Simulation summary

We ran DFT-r2SCAN on V_Au (q = 0) (16-fold site) in CaAu5 [F-43m] (24-atom cell) and found that its mean density of states in a window of roughly ±0.4 eV centred on E_F is 0.287 states/eV per atom. We ran DFT-PBE on As_S (site 6 of 6) in LiScS2 [P3m1] (1 in 18) and found that its calculated widest gap in the density of states around E_F is 0.522 eV and its calculated HOMO-LUMO energy gap ΔE_HL is 0.522 eV.